{"compound": "Sc3ZrSb4", "space_group": "#65", "system": "(201) face, Sc3ZrSb4 termination above Sc3ZrSb4", "method": "r2SCAN+rVV10", "Sb surface-atom displacement along the outward normal, referenced to the slab center [angstrom]": 0.17, "Sc surface-atom displacement along the outward normal, referenced to the slab center [angstrom]": -0.16, "Zr surface-atom displacement along the outward normal, referenced to the slab center [angstrom]": -0.26}